We ran DFT-HSE06 on PdAuPtSn2 (space group P3m1) (on the lattice of PdAuNiSn2) and found that its calculated energy gap is 0.00 eV.

When Hg2Zn3S2Te3 (space group R3m, #160) is calculated with PBE0+SOC, the calculated energy gap is 0.45 eV.